Calculated properties

Q: What does PBE give for orthorhombic NaBiSe2 (Imma, no. 74)?
A: The energy relative to the ordered R-3m structure is 63.43 meV/atom.

Task: estimate the PBE result for orthorhombic TaWC2 (Imma, no. 74).
Answer: energy relative to the ordered R-3m structure 7.403 meV/atom

Task: estimate the revPBE result for tetragonal FeCoSi4 (P4/mmm, no. 123) (remark: doubtful: it includes the strain energy of another functional's geometry).
Answer: energy relative to the ordered R-3m structure 3.935 meV/atom

Q: What does PBE give for cubic Zr2CN (Fd-3m, no. 227) (remark: doubtful: it includes the strain energy of another functional's geometry)?
A: The energy relative to the ordered R-3m structure is 0.031 meV/atom.

Q: What does PBEsol give for PtAu (Imma) (remark: doubtful)?
A: The energy relative to the ordered R-3m structure is 28.36 meV/atom.

Q: What does PBE give for BaSrF4 (P4/mmm)?
A: The energy relative to the ordered R-3m structure is 0.176 meV/atom.

Task: estimate the PET-OMAD-S (machine-learned potential) result for tetragonal SnGeTe2 (P4/mmm, no. 123).
Answer: energy relative to the ordered R-3m structure 22.93 meV/atom

Q: What does LDA give for cubic PdNi (Fd-3m, no. 227) (remark: doubtful: it includes the strain energy of another functional's geometry)?
A: The energy relative to the ordered R-3m structure is 9.464 meV/atom.

Task: estimate the rSCAN result for orthorhombic PtPd (Imma, no. 74) (remark: doubtful: it includes the strain energy of another functional's geometry).
Answer: energy relative to the ordered R-3m structure 4.995 meV/atom

Q: What does r²SCAN give for ScTaC2 (Imma) (remark: doubtful: it includes the strain energy of another functional's geometry)?
A: The energy relative to the ordered R-3m structure is 29.29 meV/atom.

Task: estimate the PBE result for tetragonal NaSnS2 (P4/mmm, no. 123) (remark: doubtful: it includes the strain energy of another functional's geometry).
Answer: energy relative to the ordered R-3m structure 68.39 meV/atom

Q: What does EAM (force field) give for cubic CoNi (Fd-3m, no. 227)?
A: The energy relative to the ordered R-3m structure is 33.13 meV/atom.

Task: estimate the LDA result for NiFe (Imma) (remark: doubtful: it includes the strain energy of another functional's geometry).
Answer: energy relative to the ordered R-3m structure -16.55 meV/atom

Q: What does r²SCAN give for orthorhombic ScInN2 (Imma, no. 74)?
A: The energy relative to the ordered R-3m structure is 14.62 meV/atom.

Task: estimate the LDA result for tetragonal Ag2ClBr (P4/mmm, no. 123) (remark: doubtful: it includes the strain energy of another functional's geometry).
Answer: energy relative to the ordered R-3m structure 3.792 meV/atom

Q: What does PBEsol give for cubic LiGaO2 (Fd-3m, no. 227)?
A: The energy relative to the ordered R-3m structure is 1.608 meV/atom.

Q: What does revPBE give for orthorhombic KBiS2 (Cmmm, no. 65) (P2/m ordering, 67% unlike pairs)?
A: The energy relative to the ordered R-3m structure is 282.7 meV/atom.

Task: estimate the PBE result for monoclinic PtCu (C2, no. 5) (remark: doubtful: it includes the strain energy of another functional's geometry).
Answer: energy relative to the ordered R-3m structure 57.16 meV/atom

Task: estimate the PBEsol result for orthorhombic BaSrO2 (Imma, no. 74) (C2/m site ordering) (remark: doubtful: it includes the strain energy of another functional's geometry).
Answer: energy relative to the ordered R-3m structure 13.07 meV/atom

Task: estimate the PBE result for AgIn (C2/m) (remark: doubtful: it includes the strain energy of another functional's geometry).
Answer: energy relative to the ordered R-3m structure -2.512 meV/atom

Task: estimate the LDA result for SrCaF4 (Fd-3m).
Answer: energy relative to the ordered R-3m structure 0.232 meV/atom

Q: What does MACE-MPA-0 (machine-learned potential) give for tetragonal MgZnO2 (P4/mmm, no. 123)?
A: The energy relative to the ordered R-3m structure is -8.235 meV/atom.

Task: estimate the MACE-MPA-0 (machine-learned potential) result for WRu (Fd-3m).
Answer: energy relative to the ordered R-3m structure -5.136 meV/atom

Task: estimate the PBEsol result for cubic TlIn (Fd-3m, no. 227) (remark: doubtful: it includes the strain energy of another functional's geometry).
Answer: energy relative to the ordered R-3m structure 0.176 meV/atom

Task: estimate the TPSS result for cubic HfZrH4 (Fd-3m, no. 227) (remark: doubtful: it includes the strain energy of another functional's geometry).
Answer: energy relative to the ordered R-3m structure 2.942 meV/atom

Q: What does PBE+D3(BJ) give for monoclinic Mg2CdZnO4 (C2, no. 5) (remark: doubtful: it includes the strain energy of another functional's geometry)?
A: The energy relative to the ordered R-3m structure is 14.43 meV/atom.

Task: estimate the MS2 result for cubic TiNbC2 (Fd-3m, no. 227) (remark: doubtful: it includes the strain energy of another functional's geometry).
Answer: energy relative to the ordered R-3m structure 0.498 meV/atom

Task: estimate the PBEsol result for cubic CoFe (Fd-3m, no. 227) (remark: doubtful: it includes the strain energy of another functional's geometry).
Answer: energy relative to the ordered R-3m structure 0.557 meV/atom

Task: estimate the PET-OMAD-S (machine-learned potential) result for ScGaN2 (P4/mmm).
Answer: energy relative to the ordered R-3m structure 59.00 meV/atom

Task: estimate the PET-OMat-S (machine-learned potential) result for orthorhombic TiTaC2 (Imma, no. 74).
Answer: energy relative to the ordered R-3m structure -2.153 meV/atom

Task: estimate the LDA result for cubic Pb2SSe (Fd-3m, no. 227) (remark: doubtful: it includes the strain energy of another functional's geometry).
Answer: energy relative to the ordered R-3m structure 0.116 meV/atom

Task: estimate the PET-OMat-S (machine-learned potential) result for tetragonal VNbC2 (P4/mmm, no. 123).
Answer: energy relative to the ordered R-3m structure 29.80 meV/atom